{"formula": "AlF3", "sg": "Pm-3m", "case": "neutral F interstitial, 32-atom cell", "xc": "PBEsol", "largest displacement of a host atom [Å]": 0.031}
{"formula": "t-ZrO2", "case": "neutral point defect Zr_i, 24-atom cell", "xc": "PBEsol", "largest displacement of a host atom [Å]": 0.206}
{"formula": "ZrOSe", "sg": "P4/nmm", "case": "neutral point defect H_i, 24-atom cell", "xc": "r2SCAN", "largest displacement of a host atom [Å]": 0.141}
{"formula": "γ-MoC", "case": "neutral point defect H_i, 36-atom cell", "xc": "PBE", "largest displacement of a host atom [Å]": 0.051}
{"formula": "3R-MoSe2", "sg": "R3m", "case": "neutral Mo interstitial, 36-atom cell", "xc": "rVV10", "largest displacement of a host atom [Å]": 0.137}
{"formula": "GeSi5N8", "sg": "Pm", "case": "neutral point defect N_i, 28-atom cell", "xc": "PBE", "largest displacement of a host atom [Å]": 0.150}
{"formula": "CuInSe2", "sg": "P3m1", "case": "neutral H interstitial, 36-atom cell", "xc": "PBE", "largest displacement of a host atom [Å]": 0.315}
{"formula": "Nb3S4", "sg": "P6_3/m", "case": "neutral point defect C_i, 28-atom cell", "xc": "PBE", "largest displacement of a host atom [Å]": 0.925}